cubic ZnS (F-43m) containing 4.0×10²⁰ cm⁻³ substitutional Cl on S sites (1.56% site fraction), periodic array of neutral dopants, at the undoped r2SCAN lattice, no spin-orbit coupling
functional: DFT (r2SCAN)
remark: not checked against measurements
E_F − E_C (undoped host with the same number of electrons in jellium): 0.733 eV

MgZnO2 (Pmc21) with Nb on 6.25% of the Mg sites (1.3×10²¹ cm⁻³), ordered alloy, periodic array of neutral dopants, at the undoped r2SCAN lattice, no spin-orbit coupling
functional: TASK on r²SCAN geometries
remark: not checked against measurements
E_F − E_C (undoped host with the same number of electrons in jellium): 1.032 eV

MgZnO2 (Pmc21) with Si on 12.5% of the Mg sites (2.6×10²¹ cm⁻³), ordered alloy, periodic array of neutral dopants, at the undoped r2SCAN lattice, no spin-orbit coupling
functional: HSE06 on r²SCAN geometries
remark: not checked against measurements
E_F − E_C (undoped host with the same number of electrons in jellium): 2.433 eV

substitutionally I-doped w-CdS (P6₃mc), I_S at 1.39% site fraction of the S sublattice, 2.8×10²⁰ cm⁻³, periodic array of neutral dopants, at the undoped r2SCAN+rVV10 lattice, no spin-orbit coupling
functional: LAK on r²SCAN geometries
remark: not checked against measurements
E_F − E_C (undoped host with the same number of electrons in jellium): 0.625 eV

GaN (P63mc) with Ti on 6.25% of the Ga sites (2.7×10²¹ cm⁻³), periodic array of neutral dopants, at the undoped r2SCAN lattice, site symmetry m, no spin-orbit coupling
functional: DFT (r2SCAN)
remark: not checked against measurements; another form is close in energy, and other methods may prefer it; the band is ill-defined, so it's taken as rigid; dopant states pin the Fermi level, so the carrier count is an estimate
Fermi level relative to the conduction band minimum: 0.644 eV

GaSb (F-43m) with S on 3.12% of the Sb sites (5.5×10²⁰ cm⁻³), periodic array of neutral dopants, at the undoped r2SCAN+rVV10 lattice, no spin-orbit coupling
functional: LAK on r²SCAN geometries
remark: not checked against measurements; the sampled k-points may miss some valleys
E_F − E_C (undoped host with the same number of electrons in jellium): 0.462 eV

GaAlAs2 (space group P-4m2) with 12.5% of the Al atoms replaced by Si (1.4×10²¹ cm⁻³), ordered alloy, periodic array of neutral dopants, at the undoped r2SCAN lattice, no spin-orbit coupling
functional: HSE06 on r²SCAN geometries
remark: not checked against measurements; the sampled k-points may miss some valleys
E_F − E_C (undoped host with the same number of electrons in jellium): 0.505 eV

P6₃mc phase of ZnO with 1.39% of its zinc atoms replaced by boron (5.9×10²⁰ cm⁻³), periodic array of neutral dopants, at the undoped r2SCAN lattice, no spin-orbit coupling
functional: DFT (r2SCAN)
remark: not checked against measurements
Fermi level relative to the conduction band minimum: 0.861 eV